r2SCAN+U shifted to the HSE06 gap gives FeNiAg₂F₇ (Imma, No. 74) an a-axis refractive index at 589 nm of 1.67, a refractive index for 589 nm light polarised parallel to the b-axis of 1.72 and a n (E ∥ c, λ = 589 nm) of 1.72.
r2SCAN shifted to the HSE06 gap gives PaLi₂Na₂Se₄ (C2/m, No. 12) a n at 589 nm along the indicatrix axis 10° from the crystallographic c axis of 2.15, a refractive index at 589 nm for light polarized almost perpendicular to the bc plane of 2.22 and a refractive index for 589 nm light polarised parallel to the b-axis of 2.29.
r2SCAN shifted to the HSE06 gap gives W₂U₁₁Li₈Na₂O₄₄ (P1̄, No. 2) a refractive index at 589 nm in a direction 28° from the a axis of 2.08, a refractive index at 589 nm in a direction 58° from the b axis of 2.12 and a refractive index at 589 nm in a direction 32° from the b axis of 2.13.
r2SCAN+U shifted to the HSE06 gap predicts that Mo₂CrKO₈ (P3̄m1, No. 164) has an ordinary index n_o at 589 nm (E ⊥ c) of 1.98 and a n (E ∥ c, λ = 589 nm) of 1.97.
r2SCAN shifted to the HSE06 gap gives Li2PuSe3 (C2/m) a refractive index at 589 nm in a direction 12° from the a axis of 2.84, a n at 589 nm along the indicatrix axis 32° from the crystallographic c axis of 2.90 and a refractive index for 589 nm light polarised parallel to the b-axis of 3.09.
Measurements on SrF2 (Fm-3m) find a refractive index of 1.442 (at 589 nm, 298 K) and a refractive index of 1.43 (single crystal, at 1064 nm). r2SCAN shifted to the HSE06 gap predicts that SrF₂ (P6̄2m, No. 189) has an ordinary index n_o at 589 nm (E ⊥ c) of 1.52 and a n (E ∥ c, λ = 589 nm) of 1.51.
r2SCAN shifted to the HSE06 gap predicts that Bi₂YO₄Br (P4/mmm, No. 123) has an ordinary index n_o at 589 nm (E ⊥ c) of 2.40 and a n (E ∥ c, λ = 589 nm) of 2.30.
r2SCAN+rVV10 shifted to the HSE06 gap gives C18H30O24Zn3 (C2) a n at 589 nm along the indicatrix axis 14° from the crystallographic c axis of 1.53, a refractive index at 589 nm in a direction 35° from the a axis of 1.82 and a refractive index for 589 nm light polarised parallel to the b-axis of 1.84.
r2SCAN+rVV10 shifted to the HSE06 gap gives C6H6CdINO3 (P-1) a refractive index at 589 nm for light polarized almost perpendicular to the bc plane of 1.67, a refractive index at 589 nm in a direction 52° from the b axis of 1.88 and a n at 589 nm along the indicatrix axis 38° from the crystallographic c axis of 1.92.
r2SCAN+rVV10 shifted to the HSE06 gap predicts that TlK₂CsBr₆ (R3, No. 146) has an ordinary index n_o at 589 nm (E ⊥ c) of 1.86 and a n (E ∥ c, λ = 589 nm) of 1.87.
r2SCAN+rVV10 shifted to the HSE06 gap predicts that Cs3CaGe2Cl9 (P-3m1) has an ordinary index n_o at 589 nm (E ⊥ c) of 2.04 and a n (E ∥ c, λ = 589 nm) of 2.03.
r2SCAN shifted to the HSE06 gap predicts that LaCa₂SbO₆ (R3̄, No. 148) has an ordinary index n_o at 589 nm (E ⊥ c) of 1.91 and a n (E ∥ c, λ = 589 nm) of 1.87.
r2SCAN shifted to the HSE06 gap with spin–orbit coupling predicts that Bi₂NaSbO₆ (R3, No. 146) has an ordinary index n_o at 589 nm (E ⊥ c) of 2.37 and a n (E ∥ c, λ = 589 nm) of 2.29.
r2SCAN shifted to the HSE06 gap gives PmSmY2N4 (P2/m) a RI (λ = 589 nm, ⊥ ab plane) of 2.84, a refractive index for 589 nm light polarised parallel to the b-axis of 2.85 and an a-axis refractive index at 589 nm of 2.85.
r2SCAN+U shifted to the HSE06 gap gives Co₂LiTeO₆ (P1, No. 1) a refractive index at 589 nm in a direction 56° from the a axis of 2.36, a refractive index at 589 nm in a direction 37° from the b axis of 2.44 and a n at 589 nm along the indicatrix axis 31° from the crystallographic c axis of 3.06.
r2SCAN+rVV10 shifted to the HSE06 gap gives Ag₂CeCaCl₈ (P2/m, No. 10) a refractive index for 589 nm light polarised parallel to the b-axis of 2.21, a refractive index at 589 nm in a direction 38° from the a axis of 2.78 and a n at 589 nm along the indicatrix axis 36° from the crystallographic c axis of 3.25.
r2SCAN+rVV10 shifted to the HSE06 gap gives C₃H₁₂NNaO₈P₂ (P1̄, No. 2) a n at 589 nm along the indicatrix axis 36° from the crystallographic c axis of 1.58, a refractive index at 589 nm in a direction 45° from the b axis of 1.58 and a refractive index at 589 nm in a direction 32° from the a axis of 1.59.
r2SCAN+rVV10 shifted to the HSE06 gap gives Sr2(CN2)I2 (C2/m) a refractive index for 589 nm light polarised parallel to the b-axis of 1.85, a n at 589 nm along the indicatrix axis 20° from the crystallographic c axis of 1.85 and a refractive index at 589 nm in a direction 14° from the a axis of 2.08.
r2SCAN shifted to the HSE06 gap gives Np₃KCs₂O₁₂ (R3̄m, No. 166) an ordinary index n_o at 589 nm (E ⊥ c) of 2.25 and a n (E ∥ c, λ = 589 nm) of 2.01.
r2SCAN+rVV10 shifted to the HSE06 gap gives TmPm₃Rb₄S₈ (R3̄m, No. 166) an ordinary index n_o at 589 nm (E ⊥ c) of 2.31 and a n (E ∥ c, λ = 589 nm) of 2.18.
r2SCAN shifted to the HSE06 gap predicts that Mg₃La₂SiP₆ (Pnma, No. 62) has an a-axis refractive index at 589 nm of 3.83, a refractive index for 589 nm light polarised parallel to the b-axis of 3.50 and a n (E ∥ c, λ = 589 nm) of 3.63.
r2SCAN+rVV10 shifted to the HSE06 gap gives C4H5ClN2O4 (P21/c) a refractive index at 589 nm in a direction 53° from the a axis of 1.56, a refractive index for 589 nm light polarised parallel to the b-axis of 1.78 and a n at 589 nm along the indicatrix axis 36° from the crystallographic c axis of 1.81.
r2SCAN+U shifted to the HSE06 gap predicts that Mn₅OF₁₁ (P1, No. 1) has a n at 589 nm along the indicatrix axis 51° from the crystallographic c axis of 1.47, a refractive index at 589 nm in a direction 17° from the b axis of 2.18 and a refractive index at 589 nm in a direction 39° from the a axis of 2.56.
r2SCAN shifted to the HSE06 gap predicts that YCaSe₂F (P4/nmm, No. 129) has an ordinary index n_o at 589 nm (E ⊥ c) of 2.44 and a n (E ∥ c, λ = 589 nm) of 2.59.